Simulation summary

Compound & Case & Method & Remark & ΔE of dissociation at 0 K [eV] \\
\hline
gas-phase fragmentation of TiO⁺ to O⁺ and neutral Ti & - & ωB97M-V//ωB97X-D3(BJ) & not checked against measurements; a ground state's spin is unsure & 13.52 \\
the gas-phase dissociation ZrCl2(NEtMe)⁺ (rearranged) → ZrCl(NEtMe) + Cl⁺ & - & ωB97M-V//ωB97X-D3(BJ) & not checked against measurements; a ground state's spin is unsure & 11.85 \\
the gas-phase dissociation AlMe2(NHtBu)⁺ → AlMe(NHtBu) + CH3⁺ & - & ωB97M-V//ωB97X-D3(BJ) & not checked against measurements & 5.48 \\
the gas-phase dissociation LaHCl2⁻ → LaCl2⁻ + H & - & ωB97M-V//ωB97X-D3(BJ) & not checked against measurements & 2.87 \\
the gas-phase dissociation Os(OH)3⁺ → Os(OH)2 + OH⁺ & - & ωB97M-V//ωB97X-D3(BJ) & not checked against measurements; includes a large, rough spin-orbit shift; a ground state's spin is unsure & 8.49 \\
gas-phase dissociation GeCl3(dmp)⁻ → GeCl3⁻ + dmp & dmp: 3-dimethylaminopropyl & ωB97M-V//ωB97X-D3(BJ) & not checked against measurements & 0.81 \\
the gas-phase dissociation AlH2(NMe2)⁻ → AlH2 + NMe2⁻ & - & ωB97M-V//ωB97X-D3(BJ) & not checked against measurements; the ion is at best metastable & 3.51 \\
ZrCl(NH$_2$)$_3$⁺ → Zr(NH$_2$)$_3$⁺ + Cl (gas phase) & - & ωB97M-V//ωB97X-D3(BJ) & not checked against measurements & 2.30 \\
gas-phase dissociation GaCl3(OMe2)⁺ → GaCl3 + Me2O⁺ & - & ωB97M-V//ωB97X-D3(BJ) & not checked against measurements & 0.60 \\
gas-phase fragmentation of the GeBr$_3$I⁻ anion to I⁻ and neutral GeBr$_3$ & - & ωB97M-V//ωB97X-D3(BJ) & not checked against measurements & 1.81 \\
gas-phase dissociation InH2(NHtBu)⁺ → InH2 + NHtBu⁺ (rearranged) & - & ωB97M-V//ωB97X-D3(BJ) & not checked against measurements & 0.30 \\
gas-phase fragmentation [SnCl$_3$(NSi$_2$H$_6$)]⁺ → [SnCl$_3$]⁺ + NSi$_2$H$_6$ & - & ωB97M-V//ωB97X-D3(BJ) & not checked against measurements; the ion is at best metastable & 2.64 \\
gas-phase fragmentation of the CrOF$_2$⁻ anion to O⁻ and neutral CrF$_2$ & - & ωB97M-V//ωB97X-D3(BJ) & not checked against measurements; unsure, as CCSD(T) disagrees & 5.56 \\
gas-phase dissociation VO(OiPr)3⁺ → V(OiPr)3 + O⁺ & - & ωB97M-V//ωB97X-D3(BJ) & not checked against measurements & 10.57 \\
the gas-phase dissociation Nb(O)H3⁺ (rearranged) → NbH3⁺ + O & - & ωB97M-V//ωB97X-D3(BJ) & not checked against measurements; unsure, as CCSD(T) disagrees & 7.46 \\
gas-phase dissociation ZnMe2(NCMe)⁺ → ZnMe2 + MeCN⁺ & NCMe: acetonitrile & ωB97M-V//ωB97X-D3(BJ) & not checked against measurements & 4.46 \\